{"formula": "AlSb (aluminum antimonide)", "case": "B at an interstitial site", "xc": "HSE06", "nearest-neighbour B–Al distance, charge state -2 [Å]": 2.09}